Simulation summary

When a single Cu adatom at an A step (with a square microfacet), with Sb in every second site of its edge, of Cu(111) is calculated with transition-state theory on r2SCAN+rVV10 (remark: this method missed its lab check on barriers; the adatom is metastable, as it's lower once it enters or rearranges the surface; the added element's arrangement is assumed), the step-down hop rate per path at 25 °C is 0.00016 s⁻¹, the step-down hop rate per path at 100 °C is 0.30 s⁻¹, the step-down hop rate per path at 250 °C is 1500 s⁻¹ and the step-down hop rate per path at 400 °C is 180000 s⁻¹.